Calculated properties

We ran SCAN on ordered Rb1.5K0.5O in P-4m2, tetragonal and found that its calculated electronic band gap is 1.80 eV.